{"compound": "aqueous cleavage of the Si-O bond of Si(OH)3-OH by NH2OH (by its O)", "system": "3 further explicit waters, etchant at 1 mol/L, associative path", "method": "ωB97M-V/SMD//B3LYP-D4", "remark": "this method missed its lab check", "electronic energy change on forming the reactant complex from the isolated reactants [kJ mol⁻¹]": -44.2, "electronic energy of the first saddle point (Si–O bond formation) measured from the separated reactants [kJ mol⁻¹]": -16.2, "electronic energy change from the separated reactants to the first intermediate (adduct) [kJ mol⁻¹]": -29.1, "electronic energy ΔE of the second TS (transfer of H) measured from the separated reactants [kJ mol⁻¹]": 14.3, "relative electronic energy of the second intermediate (adduct, separated reactants set to zero) [kJ mol⁻¹]": 1.2, "relative electronic energy of TS3 (Si-O scission, separated reactants set to zero) [kJ mol⁻¹]": 5.8}
{"compound": "the aqueous cleavage of the In-O bond of InF2(H2O)-OIn(OH)2(H2O) (a cluster model of In2O3) by HCl", "system": "3 further explicit waters, etchant at 1 mol/L, its parts already together, a path on which the metal first binds the new group", "method": "ωB97M-V/SMD//B3LYP-D4", "remark": "this method missed its lab check; includes the metal's uptake of water; the metal may hold too few waters; forms with a further bridge, which can be much lower, were left out", "electronic energy change on forming the reactant complex from the isolated reactants [kJ mol⁻¹]": -193.3, "electronic energy of the first saddle point (In–Cl bond formation) measured from the separated reactants [kJ mol⁻¹]": -154.5, "relative electronic energy of the intermediate with the bond uncleaved and a new ligand other than water at the metal center (separated reactants = 0) [kJ mol⁻¹]": -208.8, "electronic energy of TS2 (In-O bond cleavage) relative to the separated reactants [kJ mol⁻¹]": -155.7, "electronic energy of the post-reaction complex with respect to the separated reactants [kJ mol⁻¹]": -154.5}
{"compound": "F⁻-mediated splitting of Si(OH)3-N(CH3)2 (SiCN model cluster) at its Si–N bond under aqueous conditions", "system": "3 further explicit waters, etchant at 1 mol/L, associative path", "method": "ωB97M-V/SMD//B3LYP-D4", "remark": "this method missed its lab check", "electronic energy change on forming the reactant complex from the isolated reactants [kJ mol⁻¹]": -70.6, "electronic energy of the first saddle point (Si–F bond formation) measured from the separated reactants [kJ mol⁻¹]": -38.3, "E_elec rel. to isolated reactants (INT, adduct) [kJ mol⁻¹]": -72.6, "electronic energy of TS2 (Si-N bond cleavage) relative to the separated reactants [kJ mol⁻¹]": -65.1, "electronic energy of the post-reaction complex with respect to the separated reactants [kJ mol⁻¹]": -95.8}
{"compound": "Si–N bond cleavage in Si(OH)3-NHCH3 (a cluster model of SiCN) by HF together with H3O⁺ in aqueous solution", "system": "3 further explicit waters, etchant at 1 mol/L, its parts already together, associative path", "method": "ωB97M-V/SMD//B3LYP-D4", "remark": "this method missed its lab check", "electronic energy change on forming the reactant complex from the isolated reactants [kJ mol⁻¹]": -101.9, "ΔE_elec of TS1 (Si–F formation, H transfer) vs. separated reactants [kJ mol⁻¹]": -90.2, "E_elec rel. to isolated reactants (INT, adduct) [kJ mol⁻¹]": -152.3, "E_elec(TS2, Si–N breaking and H transfer) − E_elec(separated reactants) [kJ mol⁻¹]": -106.0, "electronic energy of the post-reaction complex with respect to the separated reactants [kJ mol⁻¹]": -201.8}
{"compound": "Si–O hydrolysis (cluster: Si(OSiH3)2F-OSiH3, model for: SiO2, reagent and solvent: water)", "system": "3 further explicit waters, in pure water, associative path", "method": "ωB97M-V/SMD//B3LYP-D4", "remark": "this method missed its lab check", "electronic energy change on forming the reactant complex from the isolated reactants [kJ mol⁻¹]": -31.7, "electronic energy of the first saddle point (Si–O bond formation) measured from the separated reactants [kJ mol⁻¹]": -10.7, "electronic energy change from the separated reactants to the first intermediate (adduct) [kJ mol⁻¹]": -24.1, "relative electronic energy of TS2 (2 H transfers, separated reactants as zero) [kJ mol⁻¹]": 5.7, "relative electronic energy of the second intermediate (adduct, separated reactants set to zero) [kJ mol⁻¹]": -11.4, "E_elec(TS3, H transfer) − ΣE_elec(isolated reactants) [kJ mol⁻¹]": -3.2}
{"compound": "reaction in which solvent water hydrolyzes the Nb–N bond of a NbO(OH)2-NHNbO(OH)2 cluster mimicking an oxidized niobium nitride surface", "system": "3 further explicit waters, in pure water, hydrolysis", "method": "ωB97M-V/SMD//B3LYP-D4", "remark": "this method missed its lab check; includes the metal's uptake of water; the metal may hold too few waters; forms with a further bridge, which can be much lower, were left out", "electronic energy change on forming the reactant complex from the isolated reactants [kJ mol⁻¹]": -123.3, "electronic activation energy ΔE‡ for breaking the Nb–N bond, referenced to infinitely separated reactants [kJ mol⁻¹]": -95.1, "electronic energy of the post-reaction complex with respect to the separated reactants [kJ mol⁻¹]": -178.0}
{"compound": "aqueous cleavage of the Ge-O bond of Ge(OH)3-OSiH3 (a cluster model of SiGe's oxide) by HO2⁻ (keeping its O-O bond)", "system": "3 further explicit waters, etchant at 1 mol/L, associative path", "method": "ωB97M-V/SMD//B3LYP-D4", "remark": "this method missed its lab check", "electronic energy change on forming the reactant complex from the isolated reactants [kJ mol⁻¹]": -79.8, "electronic energy of the first saddle point (Ge–O bond formation) measured from the separated reactants [kJ mol⁻¹]": -57.7, "E_elec rel. to isolated reactants (INT, adduct) [kJ mol⁻¹]": -99.6, "electronic energy of TS2 (Ge-O bond cleavage) relative to the separated reactants [kJ mol⁻¹]": -52.5, "electronic energy of the post-reaction complex with respect to the separated reactants [kJ mol⁻¹]": -69.0}
{"compound": "Si-H scission by NH2O⁻ (aq., Si(OSiH3)3-H cluster for native Si oxide)", "system": "3 further explicit waters, etchant at 1 mol/L, associative path", "method": "ωB97M-V/SMD//B3LYP-D4", "remark": "this method missed its lab check", "electronic energy change on forming the reactant complex from the isolated reactants [kJ mol⁻¹]": -29.0, "electronic energy of the first saddle point (Si–O bond formation) measured from the separated reactants [kJ mol⁻¹]": -30.8, "electronic energy change from the separated reactants to the first intermediate (adduct) [kJ mol⁻¹]": -89.7, "electronic energy of the second transition state relative to the separated reactants (Si-O forms and H transfer) [kJ/mol]": -50.5, "relative electronic energy of the second intermediate (adduct, separated reactants set to zero) [kJ mol⁻¹]": -76.8, "electronic energy of the third transition state relative to the separated reactants (Si-H breaks and H transfer) [kJ/mol]": -35.4}
{"compound": "Al–O hydrolysis (cluster: Al(OH)F(H2O)-OAl(OH)2(H2O), model for: Al2O3, reagent and solvent: water)", "system": "3 further explicit waters, in pure water, hydrolysis", "method": "ωB97M-V/SMD//B3LYP-D4", "remark": "this method missed its lab check; includes the metal's uptake of water; the metal may hold too few waters; forms with a further bridge, which can be much lower, were left out", "electronic energy change on forming the reactant complex from the isolated reactants [kJ mol⁻¹]": -83.3, "electronic energy of the transition state relative to the separated reactants (Al-O breaks and H transfer) [kJ/mol]": -37.8, "electronic energy of the post-reaction complex with respect to the separated reactants [kJ mol⁻¹]": -53.7}
{"compound": "the aqueous oxidation of the Ge-H bond of Ge(SiH3)2F-H (a cluster model of SiGe) by HO2⁻", "system": "3 further explicit waters, etchant at 1 mol/L, multistep oxidation", "method": "ωB97M-V/SMD//B3LYP-D4", "remark": "this method missed its lab check", "electronic energy change on forming the reactant complex from the isolated reactants [kJ mol⁻¹]": -38.2, "E_elec rel. to isolated reactants (INT, adduct) [kJ mol⁻¹]": -79.5, "electronic energy of the post-reaction complex with respect to the separated reactants [kJ mol⁻¹]": -456.9}
{"compound": "the aqueous cleavage of the Si-Si bond of SiH2-Si on an edge of a ten-atom cage cut from silicon and capped with H, as on a (100) face (a cluster model of silicon) by water", "system": "3 further explicit waters, in pure water, direct path with no adduct", "method": "ωB97M-V/SMD//B3LYP-D4", "remark": "this method missed its lab check", "electronic energy change on forming the reactant complex from the isolated reactants [kJ mol⁻¹]": -22.9, "ΔE_el(INT, bond cleaved, new group on the central atom) vs. separated reactants [kJ mol⁻¹]": 60.0, "relative electronic energy of TS2 (2 H transfers, separated reactants as zero) [kJ mol⁻¹]": 79.3, "electronic energy of the post-reaction complex with respect to the separated reactants [kJ mol⁻¹]": -65.1}
{"compound": "the aqueous cleavage of the Si-Si bond of SiF-Si across the dimer of a nine-atom cage cut from Si(100) and capped with H (a cluster model of silicon) by HF2⁻", "system": "3 further explicit waters, etchant at 1 mol/L, associative path", "method": "ωB97M-V/SMD//B3LYP-D4", "remark": "this method missed its lab check", "electronic energy change on forming the reactant complex from the isolated reactants [kJ mol⁻¹]": -23.0, "electronic energy of the first saddle point (Si–F bond formation) measured from the separated reactants [kJ mol⁻¹]": -16.5, "electronic energy change from the separated reactants to the first intermediate (adduct) [kJ mol⁻¹]": -34.0, "electronic energy of the second transition state (Si–Si bond breaking) with respect to the isolated reactants [kJ mol⁻¹]": -24.1, "electronic energy of the second intermediate (bond cleaved, new group on the central atom) relative to the separated reactants [kJ mol⁻¹]": -21.8, "electronic energy of the third transition state relative to the separated reactants (Si-O forms and 2 H transfers) [kJ/mol]": 8.5}
{"compound": "aqueous-phase B–F hydrolysis of [B(OH)F2–F]⁻ with H3O⁺ acting as the acid", "system": "3 further explicit waters, etchant at 1 mol/L, dissociative path", "method": "ωB97M-V/SMD//B3LYP-D4", "remark": "this method missed its lab check", "electronic energy change on forming the reactant complex from the isolated reactants [kJ mol⁻¹]": -52.9, "electronic energy of the first transition state relative to the separated reactants (B-F breaks and H transfer) [kJ/mol]": 14.6, "electronic energy of the intermediate relative to the separated reactants (with the bond broken and nothing in its place) [kJ/mol]": 14.1, "electronic energy of the post-reaction complex with respect to the separated reactants [kJ mol⁻¹]": -29.2}
{"compound": "the aqueous cleavage of the Si-Cl bond of Si(OSiH3)2(OH)-Cl (a cluster model of SiO2 with leftover Cl) by water", "system": "3 further explicit waters, in pure water, associative path", "method": "ωB97M-V/SMD//B3LYP-D4", "remark": "this method missed its lab check", "electronic energy change on forming the reactant complex from the isolated reactants [kJ mol⁻¹]": -35.8, "electronic energy of the first saddle point (Si–O bond formation) measured from the separated reactants [kJ mol⁻¹]": -14.8, "E_elec rel. to isolated reactants (INT, adduct) [kJ mol⁻¹]": -28.0, "electronic energy of TS2 (Si–Cl bond cleavage and 2 H transfers) relative to separated reactants [kJ mol⁻¹]": -23.6, "electronic energy of the post-reaction complex with respect to the separated reactants [kJ mol⁻¹]": -75.4}
{"compound": "Si–O bond rupture in the Si(NHSiH3)(OSiH3)(OH)-OSiH3 cluster model of silicon oxynitride on reaction with H2O in aqueous medium", "system": "3 further explicit waters, in pure water, associative path", "method": "ωB97M-V/SMD//B3LYP-D4", "remark": "this method missed its lab check", "electronic energy change on forming the reactant complex from the isolated reactants [kJ mol⁻¹]": -33.4, "electronic energy of the first saddle point (Si–O bond formation) measured from the separated reactants [kJ mol⁻¹]": -7.6, "electronic energy change from the separated reactants to the first intermediate (adduct) [kJ mol⁻¹]": -11.8, "electronic energy ΔE of the second TS (transfer of H) measured from the separated reactants [kJ mol⁻¹]": 22.1, "relative electronic energy of the second intermediate (adduct, separated reactants set to zero) [kJ mol⁻¹]": 9.4, "E_elec(TS3, H transfer) − ΣE_elec(isolated reactants) [kJ mol⁻¹]": 18.0}
{"compound": "aqueous cleavage of the Si-O bond of Si(CH=CH2)(OH)2-OSiH3 (a cluster model of a low-k film or a silane's monolayer) by HF2⁻", "system": "3 further explicit waters, etchant at 1 mol/L, associative path", "method": "ωB97M-V/SMD//B3LYP-D4", "remark": "this method missed its lab check", "electronic energy change on forming the reactant complex from the isolated reactants [kJ mol⁻¹]": -48.4, "electronic energy of the first saddle point (Si–F bond formation) measured from the separated reactants [kJ mol⁻¹]": -23.1, "E_elec rel. to isolated reactants (INT, adduct) [kJ mol⁻¹]": -37.1, "E_elec(TS2, Si–O breaking and H transfer) − E_elec(separated reactants) [kJ mol⁻¹]": -23.6, "electronic energy of the post-reaction complex with respect to the separated reactants [kJ mol⁻¹]": -61.1}